The Al–vacancy complex (AlZn–VO) in IGZO (space group P2/m, monoclinic) (ordered-cation cell, O site, neighbours 3 In + 1 Zn, d<sub>avg</sub> = 2.12 Å, M = 1 μB (q = +2), M = 0 μB (q = +1), metastable at q = +1) was studied in DD-r2SCAN (remark: one charge is never the lowest (negative U); the pair isn't bound at some charges; from an extrapolated curve; such barriers missed their lab check, and real ones can be far lower), where its classical capture barrier from the configuration-coordinate curves (electron capture at charge +2) equals 0.01 eV.